Computed values

Crystal & Space group & System & Method & Result & experiment \\
\hline
Tl2Se2S & Cmc21, no. 36 & - & r2SCAN+rVV10 & theoretical bandgap energy 0.40 eV & - \\
HfSnS3 & Pnma & - & G₀W₀@r2SCAN, with spin-orbit coupling where it matters, at 300 K & conduction-band density of states mass from G₀W₀ 1.41 mₑ & - \\
Na4FeO4 & P-1 & - & r2SCAN+U & compression modulus 58 GPa & - \\
HfO2 & Pca21, no. 29 & - & PBE0, of the electrons alone, at long wavelengths & Δn 0.046; refraction index 2.097 & HfO2 (phase not stated): refractive index 1.95 (infrared) \\
Al2(CN2)3 & R-3c, no. 167 & - & r2SCAN & V/N 10.6 Å³ per atom & - \\
Mg3Nb6O11 & P-3m1, no. 164 & - & Meep, on r2SCAN with the gap of HSE06 & flat-lens zone efficiency at λ = 532 nm 51.1 % & - \\
MgZn2Sb2 & P-3m1, no. 164 & - & r2SCAN, from the optical spectrum & ħω_p (Drude) 2.04 eV & - \\
ScNb2B6(20-21) surface & P6/mmm, no. 191 & - & r2SCAN & E_surf 2.87 J/m2 & - \\
K2TeOF4 & Cmcm, no. 63 & - & HSE06 & theoretical bandgap energy 6.41 eV & - \\
HgSbAs & R3m & - & r2SCAN+rVV10 & plasma frequency for light polarized along a 2.37 eV; b-axis plasma energy ħω_p 2.37 eV; Drude plasma frequency for E ∥ c 2.85 eV; maximum directional plasma frequency ω_p,max 2.85 eV & - \\
γ′-Fe4N & Pm-3m, no. 221 & - & r2SCAN & density 7.24 g cm⁻³; formation energy with respect to competing phases 21 meV/atom; crystal binding energy relative to isolated atoms 4.75 eV per atom; DOS at E_F 0.48 per eV per atom & density 7.21 g/cm³ (roaldite, γ') \\
Lu3Se2S2 & C2/m & (101) surface & r2SCAN+rVV10 & WF 3.24 eV & - \\